Simulation summary

formula, space group, theory, result
Co2NiPdAl4, R-3m, r2SCAN, ⟨q_Bader⟩(Co) -1.53 e; ⟨q_Bader⟩(Ni) -2.00 e; ⟨q_Bader⟩(Pd) -2.46 e; ⟨q_Bader⟩(Al) 1.88 e
Ti4GeC2Bi, P-6m2, r2SCAN, ⟨q_Bader⟩(Ti) 1.51 e; ⟨q_Bader⟩(Ge) -1.04 e; ⟨q_Bader⟩(C) -2.11 e; ⟨q_Bader⟩(Bi) -0.78 e
CsPbBr3, P4/mbm, r²SCAN+rVV10, ⟨q_Bader⟩(Cs) 0.87 e; ⟨q_Bader⟩(Pb) 1.20 e; ⟨q_Bader⟩(Br) -0.69 e
CsLi2BaCl5, P4/mmm, r²SCAN+rVV10, ⟨q_Bader⟩(Cs) 0.87 e; ⟨q_Bader⟩(Li) 0.91 e; ⟨q_Bader⟩(Ba) 1.60 e; ⟨q_Bader⟩(Cl) -0.86 e
Ta2Nb3Mo, Cmmm, r2SCAN, ⟨q_Bader⟩(Ta) -0.08 e; ⟨q_Bader⟩(Nb) 0.26 e; ⟨q_Bader⟩(Mo) -0.61 e
Na2SnSiS4, Pmn21, r²SCAN+rVV10, ⟨q_Bader⟩(Na) 0.86 e; ⟨q_Bader⟩(Sn) 1.03 e; ⟨q_Bader⟩(Si) 2.68 e; ⟨q_Bader⟩(S) -1.36 e
Sr2PdZn, R3m, r²SCAN+rVV10, ⟨q_Bader⟩(Sr) 0.94 e; ⟨q_Bader⟩(Pd) -1.47 e; ⟨q_Bader⟩(Zn) -0.40 e
Y2Co2Te, P63/mmc, r2SCAN, ⟨q_Bader⟩(Y) 1.71 e; ⟨q_Bader⟩(Co) -1.02 e; ⟨q_Bader⟩(Te) -1.37 e